[vdW-DF-C09] Al₃B₅N₈ (space group Imm2), at 3 GPa (remark: doubtful): hole mass (harmonic mean over directions) = 1.183 m_e
[LAK] Fe3Co (space group Pm-3m) (remark: doubtful): mean Fermi velocity = 3.121 10⁵ m/s
[mBJ] Re₂AuLiO₈ (space group I4̄) (remark: doubtful): hole mass (harmonic mean over directions) = 2.787 m_e
[DFT (r2SCAN)] gamma-silver(I) iodide (remark: doubtful: it includes the strain energy of another functional's geometry): energy relative to the P63mc structure = -4.56 meV/atom